First-principles data

1. oxidation of the Ge–Ge bond in the germanium cluster model GeH(OH)₂–GeH₃ by HO₂⁻ in aqueous solution, 1 M etchant, +3 explicit H2O, multi-step oxidation: PBE0-D3(BJ)/SMD//B3LYP-D4 (remark: this method missed its lab check) Gibbs energy of the reactant complex relative to the separated reactants (25 °C) 5.4 kJ/mol, Gibbs energy of the first transition state relative to the separated reactants (Ge-O forms, 25 °C) 29.6 kJ/mol, Gibbs energy of the intermediate relative to the separated reactants (adduct, 25 °C) 20.4 kJ/mol, Gibbs energy of the second transition state relative to the separated reactants (Ge-O forms, Ge-Ge breaks, O-O breaks and H transfer, 25 °C) 71.3 kJ/mol, Gibbs energy of the product complex relative to the separated reactants (25 °C) -354.3 kJ/mol
2. the aqueous cleavage of the Si-N bond of SiF3-NHSiH3 (a cluster model of silicon nitride) by H3PO4, 3 further explicit waters, etchant at 1 mol/L, associative path: LC-ωPBE-D3(BJ)/SMD//B3LYP-D4 (remark: this method missed its lab check) Gibbs energy of the reactant complex relative to the separated reactants (25 °C) 25.6 kJ/mol, Gibbs energy of the first transition state relative to the separated reactants (Si-O forms, 25 °C) 32.9 kJ/mol, Gibbs energy of the first intermediate relative to the separated reactants (adduct, 25 °C) 9.5 kJ/mol, Gibbs energy of the second transition state relative to the separated reactants (H transfer, 25 °C) 16.2 kJ/mol, Gibbs energy of the second intermediate relative to the separated reactants (adduct, 25 °C) -16.9 kJ/mol, Gibbs energy of the third transition state relative to the separated reactants (Si-O forms, 25 °C) 4.6 kJ/mol
3. aqueous cleavage of the Si-O bond of Si((CH2)3NH2)(OH)2-OSiH3 (a cluster model of a low-k film or a silane's monolayer) by HF, microsolvated by 3 extra waters, 1 mol/L etchant, associative route: ωB97M-V/SMD//B3LYP-D4 (remark: this method missed its lab check) Gibbs energy of the reactant complex relative to the separated reactants (25 °C) -26.0 kJ/mol, Gibbs energy of the first transition state relative to the separated reactants (Si-F forms, 25 °C) 14.3 kJ/mol, Gibbs energy of the intermediate relative to the separated reactants (adduct, 25 °C) 8.1 kJ/mol, Gibbs energy of the second transition state relative to the separated reactants (Si-O breaks, 25 °C) 27.8 kJ/mol, Gibbs energy of the product complex relative to the separated reactants (25 °C) 0.9 kJ/mol
4. aqueous wet-etch step in which two HF together break the Ge-Si bond of the SiGe model Ge(SiH₃)(OH)₂-SiH₃, with 3 extra waters treated explicitly, 1 mol L⁻¹ preassembled etchant, direct pathway involving no adduct: PBE0-D3(BJ)/SMD//B3LYP-D4 (remark: this method missed its lab check) Gibbs energy of the reactant complex relative to the separated reactants (25 °C) 14.2 kJ/mol, Gibbs energy of the first transition state relative to the separated reactants (Ge-F forms and Ge-Si breaks, 25 °C) 148.6 kJ/mol, Gibbs energy of the intermediate relative to the separated reactants (with the bond broken and a new group on the center, 25 °C) 142.4 kJ/mol, Gibbs energy of the product complex relative to the separated reactants (25 °C) 3.2 kJ/mol
5. aqueous cleavage of the Ga-N bond of Ga(OH)2(H2O)-NHGa(OH)2(H2O) (a cluster model of GaN) by oxalic acid, explicit solvation by 3 further H2O, 1 mol dm⁻³ etchant, mechanism in which the metal first coordinates the new ligand: LC-ωPBE-D3(BJ)/SMD//B3LYP-D4 (remark: this method missed its lab check; includes the metal's uptake of water; the metal may hold too few waters; forms with a further bridge, which can be much lower, were left out) Gibbs energy of the reactant complex relative to the separated reactants (25 °C) -8.3 kJ/mol, Gibbs energy of the first intermediate relative to the separated reactants (with the bond whole and a new group other than water on the metal, 25 °C) -20.9 kJ/mol, Gibbs energy of the second transition state relative to the separated reactants (Ga-O forms, 25 °C) -10.5 kJ/mol, Gibbs energy of the second intermediate relative to the separated reactants (with the bond whole and a new group other than water on the metal, 25 °C) -61.4 kJ/mol, Gibbs energy of the product complex relative to the separated reactants (25 °C) -86.2 kJ/mol
6. aqueous cleavage of the Si-Cl bond of Si(OSiH3)3-Cl (a cluster model of SiO2 with leftover Cl) by F⁻, microsolvated by 3 extra waters, 1 mol/L etchant, associative route: LC-ωPBE-D3(BJ)/SMD//B3LYP-D4 (remark: this method missed its lab check) Gibbs energy of the reactant complex relative to the separated reactants (25 °C) 45.2 kJ/mol, Gibbs energy of the intermediate relative to the separated reactants (adduct, 25 °C) 10.6 kJ/mol, Gibbs energy of the second transition state relative to the separated reactants (Si-Cl breaks, 25 °C) 25.2 kJ/mol, Gibbs energy of the product complex relative to the separated reactants (25 °C) -36.5 kJ/mol
7. Si-O bond breaking by HF (aqueous, SiO_xN_y cluster model SiF₃-OSi(NH₂)₃), microsolvated by 3 extra waters, 1 mol/L etchant, associative route: ωB97M-V/SMD//B3LYP-D4 (remark: this method missed its lab check) Gibbs energy of the reactant complex relative to the separated reactants (25 °C) 10.2 kJ/mol, Gibbs energy of the first intermediate relative to the separated reactants (adduct, 25 °C) -10.3 kJ/mol, Gibbs energy of the second transition state relative to the separated reactants (2 H transfers, 25 °C) -1.5 kJ/mol, Gibbs energy of the second intermediate relative to the separated reactants (adduct, 25 °C) -23.9 kJ/mol, Gibbs energy of the third transition state relative to the separated reactants (Si-F forms and H transfer, 25 °C) 8.1 kJ/mol, Gibbs energy of the third intermediate relative to the separated reactants (adduct, 25 °C) -23.7 kJ/mol
8. aqueous cleavage of the Si-N bond of Si(OSi(OH)3)(OH)2-NHSiH3 (a cluster model of nitride with silica on it) by water (helped by H3PO4), microsolvated by 3 extra waters, 1 mol/L etchant, associative route: LC-ωPBE-D3(BJ)/SMD//B3LYP-D4 (remark: this method missed its lab check) Gibbs energy of the reactant complex relative to the separated reactants (25 °C) 13.7 kJ/mol, Gibbs energy of the first transition state relative to the separated reactants (Si-O forms, 25 °C) 40.2 kJ/mol, Gibbs energy of the intermediate relative to the separated reactants (adduct, 25 °C) 18.3 kJ/mol, Gibbs energy of the second transition state relative to the separated reactants (Si-N breaks and H transfer, 25 °C) 37.0 kJ/mol, Gibbs energy of the product complex relative to the separated reactants (25 °C) -40.8 kJ/mol
9. the aqueous oxidation of the Si-Si bond of Si(OH)-Si across the dimer of a nine-atom cage cut from Si(100) and capped with H (a cluster model of silicon) by HO2⁻, 3 further explicit waters, etchant at 1 mol/L, multistep oxidation: PBE0-D3(BJ)/SMD//B3LYP-D4 (remark: this method missed its lab check) Gibbs energy of the reactant complex relative to the separated reactants (25 °C) -24.2 kJ/mol, Gibbs energy of the first transition state relative to the separated reactants (Si-O forms, 25 °C) 20.5 kJ/mol, Gibbs energy of the intermediate relative to the separated reactants (adduct, 25 °C) -4.2 kJ/mol, Gibbs energy of the second transition state relative to the separated reactants (Si-O forms, Si-Si breaks, O-O breaks and H transfer, 25 °C) 8.3 kJ/mol, Gibbs energy of the product complex relative to the separated reactants (25 °C) -492.1 kJ/mol
10. NH₃-mediated Si–N bond cleavage in the Si(NH₂)₃-N(SiH₃)₂ cluster model of SiN_x in water, microsolvated by 3 extra waters, 1 mol/L etchant, associative route: ωB97M-V/C-PCM//B3LYP-D4 (remark: this method missed its lab check) Gibbs energy of the reactant complex relative to the separated reactants (25 °C) 30.3 kJ/mol, Gibbs energy of the first transition state relative to the separated reactants (Si-O forms and H transfer, 25 °C) 101.7 kJ/mol, Gibbs energy of the first intermediate relative to the separated reactants (adduct, 25 °C) 15.2 kJ/mol, Gibbs energy of the second intermediate relative to the separated reactants (adduct, 25 °C) 77.4 kJ/mol, Gibbs energy of the third transition state relative to the separated reactants (Si-N breaks and H transfer, 25 °C) 131.3 kJ/mol, Gibbs energy of the product complex relative to the separated reactants (25 °C) 40.5 kJ/mol
11. cleavage of the Ge-H bond in Ge(GeH₃)₃-H (Ge cluster model) by aqueous HF₂⁻, with 3 extra water molecules treated explicitly, 1 mol L⁻¹ etchant, direct pathway involving no adduct: ωB97M-V/C-PCM//B3LYP-D4 (remark: this method missed its lab check) Gibbs energy of the reactant complex relative to the separated reactants (25 °C) 44.5 kJ/mol, Gibbs energy of the transition state relative to the separated reactants (Ge-F forms, Ge-H breaks and H transfer, 25 °C) 141.4 kJ/mol, Gibbs energy of the product complex relative to the separated reactants (25 °C) 27.5 kJ/mol
12. the aqueous cleavage of the Sc-O bond of Sc(OH)2(H2O)-OSc(OH)2(H2O) (a cluster model of Sc2O3) by OH⁻, 3 further explicit waters, etchant at 1 mol/L, hydrolysis: LC-ωPBE-D3(BJ)/SMD//B3LYP-D4 (remark: this method missed its lab check; includes the metal's uptake of water; the metal may hold too few waters; forms with a further bridge, which can be much lower, were left out) Gibbs energy of the reactant complex relative to the separated reactants (25 °C) -76.3 kJ/mol, Gibbs energy of the transition state relative to the separated reactants (Sc-O breaks, 25 °C) -24.1 kJ/mol, Gibbs energy of the product complex relative to the separated reactants (25 °C) -37.2 kJ/mol
13. oxidation of the Si–Ge bond in the SiGe cluster model SiH₂(OH)-Ge(GeH₃)₃ by H₂O₂ in aqueous solution, 1 M etchant, +3 explicit H2O, multi-step oxidation: r2SCAN-D4/SMD//B3LYP-D4 (remark: this method missed its lab check) Gibbs energy of the reactant complex relative to the separated reactants (25 °C) 20.0 kJ/mol, Gibbs energy of the first intermediate relative to the separated reactants (adduct, 25 °C) 63.7 kJ/mol, Gibbs energy of the second intermediate relative to the separated reactants (adduct, 25 °C) 38.6 kJ/mol, Gibbs energy of the third transition state relative to the separated reactants (Ge-O forms, Si-Ge breaks, O-O breaks and H transfer, 25 °C) 42.1 kJ/mol, Gibbs energy of the product complex relative to the separated reactants (25 °C) -418.6 kJ/mol
14. Cl⁻ attack on a Ti(OH)₃-OTi(OH)₃ cluster representing TiO₂ with Ti–O bond rupture in aqueous medium, explicit solvation by 3 further H2O, 1 mol dm⁻³ etchant, mechanism in which the metal first coordinates the new ligand: PBE0-D3(BJ)/SMD//B3LYP-D4 (remark: this method missed its lab check; includes the metal's uptake of water; the metal may hold too few waters; forms with a further bridge, which can be much lower, were left out) Gibbs energy of the reactant complex relative to the separated reactants (25 °C) -11.7 kJ/mol, Gibbs energy of the first transition state relative to the separated reactants (Ti-Cl forms, 25 °C) 50.4 kJ/mol, Gibbs energy of the intermediate relative to the separated reactants (with the bond whole and a new group other than water on the metal, 25 °C) 35.2 kJ/mol, Gibbs energy of the second transition state relative to the separated reactants (Ti-O breaks, 25 °C) 53.8 kJ/mol, Gibbs energy of the product complex relative to the separated reactants (25 °C) 34.3 kJ/mol
15. the aqueous cleavage of the Si-N bond of Si(NH2)3-N(SiH3)2 (a cluster model of silicon nitride) by H2PO4⁻, 3 further explicit waters, etchant at 1 mol/L, associative path: r2SCAN-D4/SMD//B3LYP-D4 (remark: this method missed its lab check) Gibbs energy of the reactant complex relative to the separated reactants (25 °C) 3.0 kJ/mol, Gibbs energy of the first transition state relative to the separated reactants (Si-O forms, 25 °C) 37.0 kJ/mol, Gibbs energy of the first intermediate relative to the separated reactants (adduct, 25 °C) -20.2 kJ/mol, Gibbs energy of the second transition state relative to the separated reactants (H transfer, 25 °C) 5.9 kJ/mol, Gibbs energy of the second intermediate relative to the separated reactants (adduct, 25 °C) 6.8 kJ/mol, Gibbs energy of the third transition state relative to the separated reactants (Si-N breaks, 25 °C) 8.7 kJ/mol
16. aqueous cleavage of the Hf-O bond of Hf(OH)3-OZr(OH)3 (a cluster model of doped or mixed HfO2) by F⁻, explicit solvation by 3 further H2O, 1 mol dm⁻³ etchant, mechanism in which the metal first coordinates the new ligand: PBE0-D3(BJ)/SMD//B3LYP-D4 (remark: this method missed its lab check; includes the metal's uptake of water; the metal may hold too few waters; forms with a further bridge, which can be much lower, were left out) Gibbs energy of the reactant complex relative to the separated reactants (25 °C) -19.7 kJ/mol, Gibbs energy of the first transition state relative to the separated reactants (Hf-F forms, 25 °C) -2.6 kJ/mol, Gibbs energy of the first intermediate relative to the separated reactants (with the bond whole and a new group other than water on the metal, 25 °C) -74.8 kJ/mol, Gibbs energy of the second transition state relative to the separated reactants (2 H transfers, 25 °C) -39.2 kJ/mol, Gibbs energy of the second intermediate relative to the separated reactants (with the bond whole and a new group other than water on the metal, 25 °C) -71.1 kJ/mol, Gibbs energy of the third transition state relative to the separated reactants (Hf-O breaks, 25 °C) -20.3 kJ/mol